DFT results

compound & space group & method & remark & result \\
\hline
Rb$_2$N$_2$Te & C2/c, no. 15 & r2SCAN+rVV10 & - & field gradient Vzz (Rb) -1.61 ×10²¹ V/m²; field gradient's asymmetry (Rb) 0.17; quadrupole coupling size (Rb) 5.19 MHz; highest NQR line (Rb) 2.61 MHz; field gradient Vzz (N) -10.7 ×10²¹ V/m²; field gradient's asymmetry (N) 0.00 \\
β-NaBH$_4$ & P4$_2$/nmc, no. 137 & r2SCAN & - & mean electron mass 0.56 electron masses \\
AuSn & P2$_1$/m, no. 11 & r2SCAN & - & interband ε2 (3 eV) 9.0; interband ε2 (5 eV) 4.0 \\
K2Ta2O3F6 & Pnma & r2SCAN & - & hole mass (along b) 0.62 m_e \\
V11Ru & Immm & r2SCAN & - & elastic constant (C44) 36.0 GPa; elastic constant (C55) 85.7 GPa; elastic constant (C66) 36.9 GPa \\
Sr$_4$RuNbO$_8$ & Cmmm, no. 65 & r2SCAN shifted to the HSE06 gap & - & theoretical onset above band gap 0.45 eV; onset of direct absorption at 10 per μm 2.03 eV; direct absorption at 589 nm 1.0 per μm; efficiency of an ideal solar cell 0.5 μm thick by direct absorption 8.0 % \\
HoVB4 & Pbam & r2SCAN & - & permittivity at 633 nm (ε1) 5.6; permittivity at 633 nm (ε2) 17 \\
Sr$_2$YZrAs$_4$ & P2/m, no. 10 & r2SCAN+rVV10 & metallic, and in good metals electrons carry most of the heat & bulk over shear modulus 1.85; longitudinal sound speed 4.70 km/s; transverse sound speed 2.63 km/s; mean sound speed 2.93 km/s; Debye temperature 294 K; minimum lattice thermal conductivity 0.63 W/(m K) \\
NbNi$_{15}$Si$_4$ & P4/mmm, no. 123 & r2SCAN & - & mean Bader charge (Nb) 1.28 e; mean Bader charge (Ni) -0.20 e; mean Bader charge (Si) 0.42 e \\
ScNi$_3$As$_2$ & C2/m, no. 12 & r2SCAN & - & resistivity times mean free path along worst axis 35.4 ×10⁻¹⁶ Ω m² \\
RbNpTeSe & R3m, no. 160 & r2SCAN+rVV10 & - & largest spin moment within a sphere 3.78 μB \\
CoIn$_3$ & P4$_2$/mnm, no. 136 & r2SCAN & - & shear modulus 47.9 GPa; Young's modulus 121 GPa; Poisson ratio 0.26; density 8.17 g/cm³; hydrostatic bulk modulus 82.8 GPa; universal anisotropy index 0.17 \\
Sc4PtAg2In & R-3m & r2SCAN & - & nearest neighbours (Sc–Pt) 2.72 Å; nearest neighbours (Sc–Ag) 2.85 Å; nearest neighbours (Sc–In) 3.04 Å \\
Ca$_2$CuAu$_3$Al$_4$ & P$\bar{4}$m2, no. 115 & r2SCAN & - & permittivity at 633 nm (ε1) -13; permittivity at 633 nm (ε2) 13 \\
Ce2UOs3 & R-3m & r2SCAN & - & permittivity at 633 nm (ε1) 11; permittivity at 633 nm (ε2) 29 \\
C16H15AgN4O3S & P-1 & r2SCAN+rVV10 & - & elastic constant (C45) 2.8 GPa; elastic constant (C46) 0.9 GPa; elastic constant (C56) 0.5 GPa \\